Simulation summary

Formula; Symmetry; System; Theory; Calculated band gap [eV]; experimental value
tantalum (Ta); P63/mmc; (0001) surface, 9.3 Å slab; r2SCAN+D3(BJ)+SOC; 0.00; bulk Ta (Im-3m): band gap 0 eV (a metal, no gap)
CoGaRuV; F-43m; -; HSE06 hybrid DFT; 0.00; -